First-principles data

formula & space group & system & functional & remark & result \\
\hline
elemental silicon & Fd-3m & interstitial helium atom at a 30° Shockley partial dislocation, Burgers vector 1/6⟨112⟩, line along ⟨110⟩, glide plane (111), core structure: glide set, with its core atoms paired along the line, one defect per 15.4 Å of line & r2SCAN & - & d_min(He–X) in bulk, X = any neighboring atom, charge state 0 2.40 Å; q_Löwdin(He), bulk, defect charge 0 0.06 e; V_rel in bulk (charge state 0) 4.4 Å^3 \\
rhombohedral dibismuth triselenide & - & Si replacing Bi (Si_Bi) & r²SCAN+rVV10 with HSE06 band edges + a hydrogenic model with r²SCAN's band mass & spin-orbit coupling matters here, and is left out; this method missed its lab check & (+1/0) defect level above the top of the valence band 0.81 eV; (+1/0) defect level below the bottom of the conduction band 0.00 eV \\
gas-phase ion-pair formation e⁻ + SbCl2(OSiMe3) → SbCl(OSiMe3)⁺ + Cl⁻ + e⁻ & - & - & r²SCAN-D4//ωB97X-D3(BJ) & not checked against measurements & thermodynamic threshold energy at 0 K 7.39 eV \\
*Si3H8 + *I → *SiH3SiH2SiH2 + *HI on tetragonal MoSi2(112), Si-terminated, with 5.6 I/nm² preadsorbed & - & 1.24 nm² cell & harmonic transition-state theory on RPBE//rev-vdW-DF2 & the surface itself rearranges; the layer rearranges into a higher form than its reference, and a lower one may exist; the barrier may be far too high, as the path may not begin at the reactant's lowest pose; the search may have missed a lower arrangement of the layer & log10 of the site-normalized forward rate constant in s⁻¹ at unit coverages, 200 °C -6.7; log10 of the site-normalized forward rate constant in s⁻¹ at unit coverages, 300 °C -3.4; log10 of the site-normalized forward rate constant in s⁻¹ at unit coverages, 400 °C -1.0; lg(k_rev/s⁻¹) at 300 °C, site-normalised, unit coverages 2.7 \\
one additional C atom incorporated in an amorphous W2C matrix & - & in one cell, at the most stable site, with nearby atoms W 2.05, W 2.06, W 2.08, W 2.08, W 2.10 Å away, without zero-point energy & r2SCAN & not checked against measurements; a learned potential made the glass & solution energy per solute atom at the energetically preferred site, with respect to diamond -0.31 eV \\
amorphous Ga-Zn oxide (Ga:Zn = 1:2) & - & Zn atom (bonded to 4 O; 3.00 Å from the defect) at interstitial H (charge +1; as a hydroxyl; nearest metals Ga at 2.5 Å, Zn at 2.6 Å, Zn at 2.7 Å, Ga at 2.8 Å and Zn at 3.0 Å) & HSE06 on r²SCAN geometries & such values missed their lab check; a learned potential made the glass; includes a lasting rearrangement of the glass & ⁶⁷Zn quadrupolar coupling constant C_Q 22.1 MHz \\
In-Ga-O in the amorphous phase (In:Ga at. ratio 1:2) & - & O atom (bonded to 3 Ga; 3.06 Å from the defect) at interstitial H (charge -1; as a hydroxyl; nearest metals Ga at 2.4 Å, Ga at 2.5 Å, Ga at 2.5 Å, In at 2.9 Å and Ga at 3.2 Å) & LAK on r²SCAN geometries & such values missed their lab check; a learned potential made the glass; metals trap two of the electrons, and in HSE06 such forms are almost never as stable as charge +1 & ¹⁷O QCC (C_Q) 5.12 MHz \\
wurtzite GaN & P63mc & Pt on Ga's site, charge +1, spin 1, about Cs symmetry, nucleus: Ga with 4 N at 1.94 to 1.95 Å, 3.28 Å from the atom with the most spin, mean of 2 alike & HSE06 & the ground state is unsure; rough, as it's sensitive to the k-mesh; the isotropic part lacks core polarization & principal value of A(⁶⁹Ga) closest to zero -8.43 MHz; middle principal value of A(⁶⁹Ga) by magnitude -10.9 MHz; principal value of A(⁶⁹Ga) with the greatest magnitude -12.9 MHz \\
titanium monosilicide & Pnma & interstitial He diffusion, at the highest saddle for diffusion in three dimensions, He next to 1 Ti and 1 Si & r2SCAN & - & QTAIM atomic charge q(He) -0.17 e; volume of the He atom's Bader basin 4.0 Å^3 \\
OH/H-terminated AlN(10-10) (one OH on each surface Al, one H on each surface N) & - & band of the bend of OH bonded to Al (mixed with the Al-O stretch of OH bonded to Al; the higher in wavenumber of 2 such; one mode per cell) at the reacting site after the step O-H* + MoO2Cl2 → O-MoO2Cl* + HCl, 0.9 nm² cell & PBEsol & not checked against measurements; the product may have lower forms & surface-normal component of the infrared intensity per cell 2.3 km/mol \\
amorphous In-Ga oxide (In:Ga = 3:1) & - & O atom (of a hydroxyl; neighbours In at 2.29 Å (which has 6 O), In at 2.40 Å (6 O), In at 2.44 Å (6 O); H at 0.981 Å; 0.98 Å from the defect) at interstitial H (charge +1; as a hydroxyl; nearest metals In at 2.5 Å, In at 2.7 Å, In at 2.9 Å, In at 3.2 Å and In at 3.3 Å), 1 eV broadening, energy scale calibrated to ZnO's measured peak & r²SCAN with a full core hole & not checked against measurements; a learned potential made the glass & O K-edge XANES peak height (absolute cross section, peak 1 of 2) 1.20 Mb; peak absorption cross section at the oxygen K edge (2nd peak out of 2) 1.12 Mb \\
one adsorbed Ge atom on an Al(110) substrate & - & - & r²SCAN+rVV10 & this method missed its lab check on barriers; the search for paths was incomplete; a saddle lies slightly off the traced path & adatom migration barrier for hopping in the most favorable direction 0.745 eV; adatom migration barrier for hopping in the second most favourable direction 0.914 eV; adatom–substrate atom exchange barrier 0.938 eV \\